compound, space group, functional, result
La2YSbP, Pmc21, r2SCAN meta-GGA, density 5.988 g/cm³; mean distance to the nearest neighbour 3.060 Å; lattice constant a 4.282 Å; lattice constant b 8.215 Å; lattice constant c 8.189 Å; mean distance from Sb to its 9 nearest neighbours 3.321 Å
RbK3ZnP2, R3m, DFT (PBEsol), density 2.279 g/cm³; mean distance to the nearest neighbour 2.845 Å; lattice constant a 5.619 Å; lattice constant c 26.39 Å; mean distance from K to its 9 nearest neighbours 3.583 Å; mean distance from Rb to its 9 nearest neighbours 3.649 Å
Bi2ScSeS3Cl, Cm, DFT (PBEsol), density 6.081 g/cm³; mean distance to the nearest neighbour 2.678 Å; lattice constant a 12.25 Å; lattice constant b 3.852 Å; lattice constant c 8.610 Å; β of the conventional cell 115.1 °
rhenium molybdenum tungsten boride ReMo2WB8, Pm, r2SCAN meta-GGA, density 9.888 g/cm³; mean distance to the nearest neighbour 1.931 Å; lattice constant a 5.212 Å; lattice constant b 3.007 Å; lattice constant c 7.161 Å; β of the conventional cell 104.0 °